First-principles data

Within HSE, monoclinic BaMg₂Hg₃O₆ (C2/m) is found to have a calculated band gap of 3.36 eV.

tetragonal BeCo₂Si (P4/mmm) was studied in HSE12s, where its calculated band gap equals 0.00 eV.

tetragonal V₅Mn₄Cu (P4/mmm) (9 GPa) was studied in r²SCAN, where its calculated band gap equals 0.00 eV.

Within HSE, monoclinic Ge₅SnS₅Se (Pm) is found to have a calculated band gap of 0.00 eV.

rhombohedral Cu₂Cr₃VS₈ (R3̄m) was studied in PBEsol+DMFT, where its calculated band gap equals 0.00 eV.

Within HSE03, tetragonal Ag₅Cu₃ (I4mm) is found to have a calculated band gap of 0.00 eV.

rutile stannic oxide (P4₂/mnm) (under +0.75% shear between [110] and [001]) was studied in HSE (remark: doubtful: two programs disagree under PBEsol), where its calculated band gap equals 2.90 eV. Measurements on unstrained SnO2 (rutile, P42/mnm) find a band gap of 3.5 eV.

tetragonal Mg₄CuGa (I422) (4 GPa) was studied in GGA-PBEsol, where its calculated band gap equals 0.00 eV.

Within HSE, orthorhombic Co₂PtCu₄ (Imm2) is found to have a calculated band gap of 0.00 eV.

orthorhombic IrF₂I₂ (Cmmm) was studied in rVV10 (remark: doubtful: it relaxed to a cell whose proportions differ from the given one's by over 8%), where its calculated band gap equals 0.00 eV.

Within v2-sregTM, cubic LuMg₂La (Fm3̄m) is found to have a calculated band gap of 0.00 eV.

tetragonal MoAl₈ (I4/mmm) was studied in HISS, where its calculated band gap equals 0.00 eV.

Within GGA-PBEsol, CrPt2In (P4/mmm) (+2.4% biaxial strain in the (001) plane) is found to have a calculated band gap of 0.00 eV.

Within HSE06+D3(BJ), trigonal Hf₂NbSe₂Te₄ (P3m1) (+4.5% equibiaxial strain in (0001), other strain components zero) is found to have a calculated band gap of 0.00 eV.

tetragonal BaLa₂Nb₂O₉ (I4/mmm) was studied in HSE, where its calculated band gap equals 2.93 eV.

trigonal MoSbF₆ (P3̄) was studied in HSE (remark: not the ground state; doubtful: the cells may be in different spin or electronic states, so their differences needn't come from the stated change), where its calculated band gap equals 2.97 eV.